Simulation summary

* InSn in P63/mmc: r2SCAN meta-GGA softest optical mode frequency at q = 0 (negative if unstable) 76.37 cm-1
* ordered SnS₀.₅Se₀.₅ in P4/mmm, No. 123: r2SCAN meta-GGA bulk modulus B0 55 GPa
* Fe₅NiO₈ in F4̄3m, No. 216: SevenNet-l3i5 (machine-learned potential) cell volume per atom 11.2 Å³ per atom
* Ag₃Ni in Pm3̄m, No. 221, keeping the PtAg₃ lattice: DFT (PBEsol) Voigt–Reuss–Hill shear modulus 26.31 GPa, VRH-averaged elastic modulus E 72.05 GPa, C11 109.8 GPa, C12 82.60 GPa, C44 40.84 GPa, largest local spin magnetic moment μ_spin 0.000 μB
* Al₂HfO₆Sr in P4/mmm, No. 123: DFT (PBE) electron effective mass m* 0.56 mₑ
* rock salt BN: PBE0@PBE calculated band gap 2.73 eV [measured: BN (hexagonal, P63/mmc): band gap 5.8 eV (direct)]
* HfNb₂W₂Zr in Pmma, No. 51: DFT-LDA (remark: doubtful) density of states within about 0.4 eV of the Fermi energy 0.865 states/eV per atom
* Ba2ZrTaO6 in P4/mmm, +1% uniaxial strain along [100]: DFT (PBEsol) density of states within about 0.2 eV of the Fermi energy 0.184 states/eV per atom, E(ε) − E(0) 1.421 meV per atom, σ_uniaxial (tensile > 0) 3.010 GPa
* ordered Mg₀.₅Cd₀.₅Se in P3m1, No. 156: PET-OMat-S (machine-learned potential) bulk modulus B0 44 GPa
* AlLaMgO₄ in I4mm, No. 107: r2SCAN meta-GGA density ρ 5.027 g/cm³, mean nearest-neighbour distance 1.876 Å, cell length a 3.822 Å, lattice constant c 11.50 Å, mean first-shell distance ⟨R⟩ for the Al site 1.805 Å
* InLuO₃ in C2/m, No. 12: WC calculated band gap 2.27 eV
* Pd₄PtRuSi₃ in Pm, No. 6: r2SCAN meta-GGA density of states within about 0.2 eV of the Fermi energy 0.366 states/eV per atom
* ordered Ge₀.₆₂₅Si₀.₃₇₅ in Cm, No. 8, +1% equibiaxial strain in (001): r2SCAN meta-GGA cell length a 14.80 Å, b 3.968 Å, lattice constant c 6.790 Å, density ρ 4.226 g/cm³, mean nearest-neighbour distance 2.402 Å, shortest Si–neighbor distance in the first coordination shell 2.388 Å
* ordered Sn₀.₇₅Si₀.₂₅Se₂ in C2/m, No. 12, keeping the Ti₃SiSe₈ lattice: DFT (PBEsol) density of states within about 0.4 eV of the Fermi energy 0.307 states/eV per atom
* MgSe₃Te₃Zn₅ in P3m1, No. 156, [112̄0]–[0001] shear strain: +1.12%: CHGNet 0.3.0 (machine-learned potential) (remark: without LO-TO splitting) highest Γ-point phonon frequency 249 cm-1
* C₈Ta₅Zr₃ in R3̄m, No. 166: MACE-MPA-0 (machine-learned potential) bulk modulus B0 344 GPa